Simulation summary

Calculations on the second transition state in the aqueous cleavage of the W-N bond of WO2(OH)-NHWO2OH (a cluster model of the oxidised surface of a nitride of W) by H2O2 (keeping its O-O bond) (3 further explicit waters, etchant at 1 mol/L, a path on which the metal first binds the new group; at this point: W-N breaks) with B3LYP-D4/C-PCM yield an interatomic distance r(W-N) for the bond to the departing group of 3.210 angstrom and an unsigned wavenumber of the imaginary mode of 70 cm-1.

With B3LYP-D4/C-PCM, we obtain for the intermediate in the aqueous cleavage of the W-N bond of WO2(OH)-NHWO2OH (a cluster model of the oxidised surface of a nitride of W) by F⁻ (3 further explicit waters, etchant at 1 mol/L, a path on which the metal first binds the new group; at this point: with the bond whole and a new group other than water on the metal) an interatomic distance r(W-N) for the bond to the departing group of 2.150 angstrom, a d(W–F) of the new bond of 2.022 angstrom and an angle between the newly bound group and the leaving group at the reaction center of 80 degrees.